DFT results

1. NiCo3 (space group P-6m2): mBEEF magnetic moment per atom 1.48 μB per atom
2. MnIrCoSn (space group F-43m): SOGGA11 magnetic moment per atom 1.26 μB per atom
3. Rh2USi2 (space group Fmmm), +0.75% (110) biaxial strain: DFT-HSE06 magnetic moment per atom 0.00 μB per atom
4. ScCr5N6 (space group C2/m), at 4 GPa: DFT-r2SCAN magnetic moment per atom 1.22 μB per atom